Computed values

Calculations on an O atom (neighbours Ga at 1.87 Å (which has 4 O), Zn at 1.94 Å (5 O), Zn at 2.07 Å (4 O)) in glassy InGaZnO4 (pristine structure from quench run 5, 1 eV line broadening, absolute energy scale set by the measured peak of ZnO) with LAK with a full core hole on r²SCAN geometries (remark: such values missed their lab check; a learned potential made the glass) yield an E_onset (O K-edge, σ = 0.25 Mb) of 531.79 eV, an intensity-weighted mean energy of the O K-edge absorption (528–548 eV) of 538.63 eV, a photon energy of the 1st of 3 absorption maxima at the oxygen K edge of 534.1 eV, an O K-edge XAS peak position (peak 2 of 3) of 541.0 eV and an O K-edge absorption peak energy (3rd of 3 peaks) of 545.1 eV.